First-principles data

Y3PdHg2 in P-3m1 was studied in PET-OMAD-S (machine-learned potential), where its shear modulus (Hill average) equals 26.98 GPa, its Young's modulus (Hill average) equals 72.46 GPa, its elastic constant C11 equals 114.5 GPa, its elastic constant C12 equals 64.22 GPa, its elastic constant C13 equals 51.96 GPa and its elastic constant C33 equals 125.8 GPa.
tetragonal Al3PAs2 in I-4m2, tetragonal was studied in WC, where its hole mass (harmonic mean over directions) equals 0.268 m_e.
monoclinic In2TaNbO8 in P2, monoclinic was studied in PBEsol, where its static permittivity equals 19.5.
rhombohedral Ge2SSe in R-3m, rhombohedral was studied in PBEsol, where its volume equals 20.2 Å³/atom.
rhombohedral MgSe (magnesium selenide) in R3m, rhombohedral (+1.6% uniaxial strain along [1-100]) was studied in PET-MAD-S 1.6+D3(BJ) (machine-learned potential) (remark: without LO-TO splitting), where its top optical phonon equals 322 cm-1.
cubic CdZnSc4O8 in F-43m, cubic was studied in PBEsol, where its hole mass (harmonic mean over directions) equals 0.922 m_e, its shear modulus (Hill average) equals 64.73 GPa, its Young's modulus (Hill average) equals 170.7 GPa, its elastic constant C11 equals 219.6 GPa and its elastic constant C12 equals 125.1 GPa.
Within PBEsol, orthorhombic Lu4S3O4 in Amm2, orthorhombic is found to have a static permittivity of 19.1.
Within PBEsol, trigonal InAl3P4 in P3m1, trigonal (remark: without LO-TO splitting) is found to have a top optical phonon of 451 cm-1.
Within PBEsol, MoPt2-type VNi2 (-2.4% biaxial strain in the (001) plane, other dimensions held) is found to have a density of states within about 0.2 eV of the Fermi level of 0.772 states/eV per atom, a mean Fermi velocity of 3.758 10⁵ m/s, an energy relative to the unstrained cell of 23.65 meV/atom and a mean in-plane stress, positive in tension of -15.40 GPa.
monoclinic CdGa2Te2Se2 in C2, monoclinic was studied in PBEsol, where its volume equals 28.4 Å³/atom.
tetragonal Co2HfGa in P4/mmm, tetragonal (+1.5% biaxial strain in the (001) plane) was studied in HSE06, where its volume equals 13.6 Å³/atom.
TiMoCN in Pmm2 was studied in TM, where its volume equals 10.2 Å³/atom.